As4Rh4SSe3 (Cm) / HSE06 / E_f -0.79 eV atom⁻¹